amorphous InGaZnO4 slab, bare before 7.7 HCl per nm² were added, recoil ejection of GaCl from the surface, kick along the outward normal to the group GaCl as a whole with ligands that it shared with its neighbours, which has 3 Ga-O, 1 Ga-Cl and 1 Cl-Zn bonds to the surface and whose Ga lies 4.11 Å below the highest atom, 1.16 nm² cell at 0 K, one trajectory after a recoil of 12.54 eV, the departing fragment being the kicked atoms with any ligands that hung on them, less any that have broken away
functional: r2SCAN molecular dynamics
remark: may be off, as the trajectory didn't conserve energy well; a learned potential made the glass
upward displacement of the departing fragment at t = 380.26 fs: 6.50 angstrom
upward displacement of the departing fragment at t = 441.58 fs: 7.00 angstrom

monolayer of MoS2, then modified (S replaced by 2 O: 2.9 per nm²), recoil ejection of MoO from the surface, outward-normal kick to MoO (1× Mo-S, 3× Mo-O surface bonds, Mo at −1.53 Å relative to the highest atom), 1.40 nm² cell area, 0 K, one trajectory, 9.188 eV recoil, fragment comprising the kicked atoms and ligands that remained bound to them, less any that dissociated
functional: r2SCAN molecular dynamics
upward displacement of the departing fragment at t = 148.9 fs: 3.54 angstrom
upward displacement of the departing fragment at t = 184.9 fs: 4.01 angstrom
upward displacement of the departing fragment at t = 232.89 fs: 4.53 angstrom
upward displacement of the departing fragment at t = 274.89 fs: 5.01 angstrom

monoclinic HfO2(-111), starting from the bare surface, with 2 Cl put in place of O at 0.8 per nm², recoil ejection of Hf from the surface, kick along the outward normal to the Hf atom, which has 5 Hf-O and 2 Hf-Cl bonds to the surface and lies 1.77 Å below the highest atom, 1.31 nm² cell at 0 K, one trajectory after a recoil of 25.53 eV, the departing fragment being the kicked atoms with any ligands that hung on them, less any that have broken away
functional: r2SCAN molecular dynamics
upward displacement of the departing fragment at t = 107.06 fs: 3.53 angstrom
upward displacement of the departing fragment at t = 143.96 fs: 4.02 angstrom
upward displacement of the departing fragment at t = 184.58 fs: 4.53 angstrom

surface obtained by adding 10.9 F atoms per nm² to bare Al(111), recoil ejection of AlF from the surface, single trajectory, 8.323 eV kick to the whole AlF group along the outward normal (4 Al-F surface bonds, Al 1.55 Å below the topmost atom), 0.83 nm² cell at 0 K, fragment taken as the kicked atoms with the ligands they carried, less any lost on the way
functional: r2SCAN molecular dynamics
upward displacement of the departing fragment at t = 152.04 fs: 3.53 angstrom
upward displacement of the departing fragment at t = 194.54 fs: 4.03 angstrom